Calculated properties

hexagonal gallium nitride, (Mn_Ga–Mg_Ga) defect complex, charge +1, spin 1, about Cs symmetry, nucleus: Ga with 4 N at 1.93 to 2.02 Å, 3.2 Å from the atom with the most spin, mean of 2 alike by HSE06 (remark: the isotropic part lacks core polarization) → ⁶⁹Ga isotropic hyperfine coupling 27.4 MHz, Ga-69 dipolar hyperfine constant A_dip (A∥ = A_iso + 2A_dip) 2.00 MHz